DFT results

At the r²SCAN+rVV10 level, Ta4Ni20Po3TeSe4 (Amm2, orthorhombic) shows a ΔHf of -0.27 eV atom⁻¹.